[hybrid DFT (HSE06)] ZrSiO4 (I41/amd), Al on Si's site next to Y on Zr's site, charge -1, spin 1/2, about Cs symmetry, nucleus: O with 1 Si at 1.63 Å and 2 Zr at 2.13 to 2.31 Å, 2.74 Å from the atom with the most spin, mean of 2 alike: site-projected net spin of p character (PAW sphere) = 0.029 electrons
[harmonic transition-state theory on r²SCAN+rVV10//rev-vdW-DF2] reaction MoH2Cp2* → MoH2(cyclo[CCHCHCHCH])(Cp)* + H* on Mo(110) precovered with 10.3 CO per nm², cell cross-section 1.75 nm^2 (remark: the same calculation in rev-vdW-DF2 missed its lab check on clean surfaces' barriers; an adsorbate's ring lies on the surface, and has nearly left its metal; an adsorbed state may be short-lived; the barrier may be far too high, as the path may not begin at the reactant's lowest pose; may be too fast, as any rise to the separated fragments isn't counted): decadic logarithm of the forward rate coefficient in s⁻¹ at 200 °C = 1.4, decadic logarithm of the forward rate coefficient in s⁻¹ at 300 °C = 3.6, decadic logarithm of the forward rate coefficient in s⁻¹ at 400 °C = 5.1
[rev-vdW-DF2//r²SCAN+rVV10] amorphous SiO2 with 4.1 OH per nm², reaction O-H* + O-Mg(OH)* → (O)2Mg* + H2O (condensation; following O-H* + MgCp2 → O-Mg(C5H5)* + CpH and then O-Mg(C5H5)* + H2O → O-Mg(OH)* + CpH; the grafted Mg is bonded to one O and two OH of the surface), 1.45 nm² cell (remark: not checked against measurements; one patch of a glass that a learned potential made; the starting surface has a lower form): activation energy = 0.08 eV, transition-state energy relative to the adsorbed products = 0.18 eV, overall Ea (max. rise from any state to a later state, incl. desorption) = 1.00 eV
[DFT (PBEsol)] diffusion of the pair of substitutional Ta and a vacancy on Si sites in bulk fluorite NiSi2 (remark: not checked against measurements): activation barrier for migration = 1.44 eV
[HSE06 on r²SCAN geometries] amorphous In-Zn-O with In:Zn = 1:3, O atom (bonded to 1 In and 3 Zn; 2.77 Å from the defect) at an O vacancy (charge 0; the missing O was bonded to 4 Zn; nearest metals Zn at 1.2 Å, Zn at 1.5 Å, Zn at 2.6 Å, Zn at 3.0 Å and Zn at 3.0 Å) (remark: such values missed their lab check; a learned potential made the glass; it may ionize in a larger cell; includes a lasting rearrangement of the glass): ¹⁷O NMR quadrupolar coupling parameter C_Q = 2.81 MHz
[HSE06 on r²SCAN geometries] a-Ga₂O₃, O atom (bonded to 3 Ga; 3.36 Å from the defect) at interstitial H (charge -1; as a hydroxyl; nearest metals Ga at 2.5 Å, Ga at 2.5 Å, Ga at 2.7 Å, Ga at 3.2 Å and Ga at 3.2 Å) (remark: such values missed their lab check; a learned potential made the glass; metals trap two of the electrons): ¹⁷O NMR quadrupolar coupling parameter C_Q = 6.45 MHz
[r²SCAN+rVV10] periodic bulk crystal of CuCl₂ (C2/m), etch reaction CuCl2(s) + 2 iPrOH(g) → Cu(OiPr)2(g) + 2 HCl(g): overall ΔE per removed atom = 3.26 eV
[rev-vdW-DF2//r²SCAN+rVV10] Ir(111) with its terrace covered by 8.8 F per nm², etch step *IrF5 + *F → IrF6(g) (the Ir is an adatom, and takes F from the terrace), 1.02 nm^2 surface supercell (remark: not checked against measurements; a lower path may exist; a structure isn't fully relaxed; its electronic state is in doubt; the path was followed in a higher electronic state): activation energy = 1.45 eV, ETS − E_products(ads) = 0.87 eV
[rev-vdW-DF2] surface reaction of Cu(1-dimethylamino-2-propoxide)2*, Cu(dmap)2* → Cu(CH₃N(CH₃)CH₂CH(CH₂)O)(dmap)* + H*, on Al-terminated θ-CuAl₂(001) with 2.7 C₂H₅ per nm² already adsorbed, 1.83 nm² cell, dmap: 1-dimethylamino-2-propoxide (remark: this method missed its lab check on clean surfaces' barriers; the surface itself rearranges): ETS relative to the gas-phase reactant = -3.20 eV, ΔETS relative to the clean surface (gas-phase reference for both) = -0.21 eV
[r²SCAN+rVV10] interfacial Si dangling bond (O₂Si back-bonds) at the Si(110)/SiO₂ interface, 1.4 Å into the amorphous SiO2 from interface 1, total charge 0, reaction: Si• + H2 → Si-H + H (remark: one path at one site in one model; the same calculation in HSE06 missed its lab check): reaction energy for infinitely separated reactants and products = 0.81 eV
[rev-vdW-DF2//r²SCAN+rVV10] GaF₃(011̄2) at its fivefold site, ligand transfer F* + AlCl(CH3)2 → Cl* + AlF(CH3)2, which hands Cl to a top Ga atom (originally bonded to 5 F; already with 1 Cl in place of as many F), 2.01 nm^2 surface supercell (remark: not checked against measurements; other bonds change too; the ligand ends on another atom): reaction energy ΔE = E(separated products) − E(separated reactants) = -0.64 eV
[HSE06 ΔSCF on r²SCAN+rVV10 geometries] hydroxylated monoclinic HfO2(-111), with 2.3 terminal OH and 2.3 bridging OH per nm², surface O atom (bonded to Hf, and to V of the adsorbate; accepting an H bond from O; level with the adsorbate-free surface's top heavy atom) beside the adsorbed product of the step O-H* + VO(OiPr)3 → O-VO(OiPr)2* + iPrOH, coverage 0.76 per nm² (remark: its lab check passed, but had no case like this; the product may have lower forms): binding energy Eb of the oxygen 1s level with respect to the vacuum level of the surface without adsorbates (calibrated to one measured line) = 535.48 eV, oxygen 1s core-electron binding energy shift (ΔCEBE) from the same level in the substrate = 0.29 eV